Computed values

| formula | symmetry | theory | remark | heat of formation [eV/atom] | experiment |
|---|---|---|---|---|---|
| Cd1 Se2 Zn1 | R3m, no. 160 | MACE-MPA-0 (machine-learned potential) | - | -0.66 | - |
| As2 Cs5 Cu1 | R-3m, no. 166 | PET-OMat-S+D3(BJ) (machine-learned potential) | - | -0.30 | - |
| Cu1 Lu2 Pd1 | Pmc21, no. 26 | PET-OMat-S (machine-learned potential) | - | -0.65 | - |
| Mg7 Se1 Te7 Zn1 | Pmm2, no. 25 | GGA-PBEsol | - | -0.80 | - |
| Br4 Cl2 Ir1 K2 | C2/m, no. 12 | SevenNet-0 (machine-learned potential) | - | -1.17 | - |
| beta-LiSn | I41/amd, no. 141 | GGA-PBEsol | - | -0.37 | LiSn (ζ): formation enthalpy = -70.2 kJ/mol |
| Ag1 O2 Rb5 S1 | P4/mmm, no. 123 | GGA-PBEsol | - | -0.98 | - |
| As1 Cd1 Pb1 Sb1 | Cc, no. 9 | HSE06 hybrid DFT | doubtful: it includes the strain energy of another functional's geometry | -0.01 | - |
| Na3Ag2AuC6 | C2/m | DFT-LDA | - | 0.48 | - |
| La1 Li2 Na1 P2 | P-3m1, no. 164 | MS1 | doubtful: it includes the strain energy of another functional's geometry | -1.02 | - |
| Br4 K2 Te1 | I4/mmm, no. 139 | PBEsol+D3 | - | -1.46 | - |
| Ag1 Cu1 Sn1 | I4/mmm, no. 139 | GGA-PBEsol | - | 0.01 | - |